Calculated properties

We ran r2SCAN on a 2D sheet of In2SeS and found that its CBM effective mass is 0.23 m0.